InGa2Al2Sb5 in R3m was studied in PET-MAD-S 1.6 (machine-learned potential), where its formation energy equals -0.2 eV/atom.

Within GGA-PBE, orthorhombic HfTiV<sub>2</sub>O<sub>8</sub> in Cmm2, orthorhombic is found to have a volume of 11 Å³/atom.

orthorhombic AgAu<sub>2</sub>Sn in Pmm2, orthorhombic (+3.6% strain along the [010] axis, no transverse cell relaxation) was studied in r²SCAN+rVV10, where its calculated band gap equals 0.0 eV.

Within r²SCAN, tetragonal Ni<sub>2</sub>Zn<sub>2</sub>SbAs in P4mm, tetragonal (-1.5% strain along the [001] axis, no transverse cell relaxation) is found to have a density of states within about 0.2 eV of the Fermi level of 0.379 states/eV per atom.

Within r²SCAN, an ultrathin sheet of iron(II) bromide is found to have a lattice constant a of 3.726 Å, a mean distance to the nearest neighbour of 2.613 Å and a height between the outermost atoms of 2.968 Å.

Within SCAN, an ultrathin sheet of Cr<sub>2</sub>I<sub>2</sub>ClBr<sub>3</sub> (biaxial strain ε<sub>∥</sub> = +1%) is found to have a largest spin moment on one atom of 3.028 μB.

trigonal GaAlN<sub>2</sub> in P3m1, trigonal (lattice parameters set to InAlN<sub>2</sub> values) was studied in HSE06, where its calculated band gap equals 2.5 eV.

Within HSE06@PBE, SbBr3 in C2/m (-2.4% uniaxial strain along [100], other dimensions held) is found to have a calculated smallest direct gap of 2.832 eV.